Task: estimate the RPBE//r2SCAN+rVV10 result for the reaction Pb* + F* + HBr(g) → PbBr* + HF(g) at a top Pb atom (originally bonded to 7 F) on β-PbF2(111) (1.35 nm² cell) (remark: not checked against measurements; may include a rearrangement of the surface).
Answer: ligand-uptake reaction energy 0.60 eV

Task: estimate the HISS result for a Si-site vacancy close to the interface of a HfO2/SiO2 bilayer on Si(110) (in Si, d = 6.5 Å from interface 1 (top Si(110) face/SiO2), site CN = 4 (Si)) (remark: one site in one model; a nearby site is lower; a lower state of another sort isn't counted; the same calculation in HSE06 missed its lab check).
Answer: Et − Ev (-1/-2), Si 1.36 eV

Q: What does LAK on r2SCAN geometries give for InP (F-43m) with a substitutional thallium concentration of 1.2×10²¹ cm⁻³ (6.25% of the indium sublattice) (periodic impurity array (q = 0), undoped r2SCAN+rVV10 latt. params., w/o SOC) (remark: not checked against measurements)?
A: The conduction electron group velocity as a fraction of the undoped band's at the filling level for one electron per dopant atom, corrected for folding by the dopant superlattice is 0.98, the spectral weight of the unfolded conduction band at the level corresponding to one electron per dopant is 60 %, the fraction of conduction-band weight on thallium at the level one electron per dopant would fill to is 23 % and the projected weight of the undoped conduction band on the atom to be replaced, at the level one electron per dopant would reach is 3.9 %.

Q: What does r2SCAN+rVV10 give for the reaction Al* + 3 F* + 2 CF3COOH(g) → Al vacancy + AlF(CF3COO)2(g) + 2 HF(g) at a top Al atom (originally bonded to 3 F and 3 O) on fluorinated α-Al2O3 (0001) surface with an F coverage of 10.2 nm⁻² (reconstructed surface, 1.37 nm² cell) (remark: this method missed its lab check on which materials etch; the surface has many rebuilt forms, and lower ones may exist)?
A: The ΔE_rxn per atom removed (overall reaction) is 4.71 eV.

Q: What does r2SCAN-D4/SMD//B3LYP-D4 give for the aqueous cleavage of the In-O bond of In(OH)2(H2O)-OSn(OH)3 (a cluster model of an oxide of In, Ga, Zn or Sn, such as IGZO or ITO) by F⁻ (3 added explicit waters, c(etchant) = 1 mol/L, via initial addition of the new group to the metal) (remark: this method missed its lab check; includes the metal's uptake of water; the metal may hold too few waters; forms with a further bridge, which can be much lower, were left out)?
A: The ΔG(separated reactants → intermediate) at 25 °C, with the bond still intact and a new ligand other than water on the metal is -115.2 kJ mol⁻¹.

Task: estimate the ωB97X-D3(BJ) result for gaseous As(NH2)(OtBu)2⁻ (doublet, anion of: aminobis(tert-butoxy)arsine) (remark: the ion is at best metastable).
Answer: internuclear separation R(As–N) 1.846 angstrom, center-to-ligand As-O separation 2.040 angstrom, N–As–O angle 82 ° and ∠O–As–O 162 °

Q: What does ωB97M-V/SMD//B3LYP-D4 give for the second transition state in the aqueous cleavage of the Si-O bond of Si(OH)3-OAl(OH)3⁻ (a cluster model of a silicate of Al) by water (helped by H3PO4) (3 further explicit waters, etchant at 1 mol/L, associative path; at this point: H transfer)?
A: The Si–O(leaving group) Wiberg bond index is 0.46.

Q: What does rev-vdW-DF2 give for cyclo[CCCH2CCHCHCHCH] adsorbed on an Al/Cu-terminated θ-CuAl2(101) slab (remark: this method missed its lab check)?
A: The formation energy referenced to gas-phase CH4 and H2 is 10.41 eV.

Task: estimate the RPBE//rev-vdW-DF2 result for the reaction BH2N(C(CH3)(NCH3))(CH3)* → BHN(C(CH3)(NCH3))(CH3)* + H* on Ru(10-11) (remark: not checked against measurements; a lower, chelated state may have been missed).
Answer: reaction energy for separately adsorbed reactants and products -0.37 eV

Task: estimate the ωB97X-D3(BJ) result for the gas-phase reaction HfH3I + H2 → HfH4 + HI.
Answer: ΔS_rxn at 298 K and 1 bar 8.9 J/(mol K) and ΣZPE(products) − ΣZPE(reactants) -0.3 kJ mol⁻¹

Q: What does RPBE//r2SCAN+rVV10 give for the GaN(0001) surface precovered with 3/4 ML NH2 and 1/4 ML NH3 atop Ga, with 1.9 HF per nm² then adsorbed (1.05 nm² supercell) (remark: the polar slab has an unscreened field)?
A: The change in vacuum level on surface modification, aligned to the potential in the slab interior is -0.26 eV.

Task: estimate the r2SCAN+rVV10 result for the band of the symmetric C-H stretch of CH2 bonded to C and S (one mode per cell) at the reacting site after the step EtSH → SEt* + H* (EtSH dissociates at a bond to H) on clean Mo(110) surface (1.1 nm² surface cell) (remark: not checked against measurements; the product may have lower forms).
Answer: integrated IR absorption intensity per cell, polarised along the surface normal 1.6 km/mol

Q: What does HISS + transition-state theory with a kT/h prefactor give for a near-interface Ge dangling-bond defect backed by one Ge and two Si at SiO2 on relaxed Si0.75Ge0.25(001) (1.4 Å into the Si0.75Ge0.25 from interface 1, total charge +1, reaction: Ge-H + H in a bond of the channel → bare Ge + H2) (remark: one path at one site in one model; the reactants have a lower arrangement; the same calculation in HSE06 missed its lab check)?
A: The log10 of the ZPE-corrected forward rate constant in s⁻¹ at 125 °C is 2.8 and the log10 of the ZPE-corrected forward rate constant in s⁻¹ at 400 °C is 7.1.

Task: estimate the PBEsol on HSE06 geometries result for the Ag(Zn)-In(Zn) associate in wurtzite ZnO (charge +1, spin 1/2, about C1 symmetry, nucleus: O with 3 Zn at 1.97 to 1.98 Å and 1 Ag at 2.19 Å, 2.19 Å from the atom with the most spin).
Answer: a_iso(¹⁷O) -30.9 MHz, anisotropic ¹⁷O hyperfine coupling constant b (A∥ = a + 2b) -23.7 MHz, oxygen-17 quadrupole coupling constant (QCC) -2.32 MHz and spin density integrated over the atom's Voronoi cell 0.150 electrons

Task: estimate the r2SCAN + T-matrix and Boltzmann transport result for the Se(O) defect in rhombohedral ZnInGaO4 in R3m, rhombohedral (1×10²⁰ cm⁻³ neutral defects on Ga1Zn3-coordinated oxygen sites of the ordered structure) (remark: this method missed its lab check; the real, disordered material conducts heat much less well).
Answer: ⟨τph-def⁻¹⟩ at 1.5 THz (mass difference only) 0.54 ns⁻¹

Task: estimate the ωB97X-D3(BJ) result for the gas-phase reaction SiH2IN(CH3)2 + HI → SiHI2N(CH3)2 + H2.
Answer: ΔS_rxn at 298 K and 1 bar -22.8 J/(mol K) and ΣZPE(products) − ΣZPE(reactants) -6.9 kJ mol⁻¹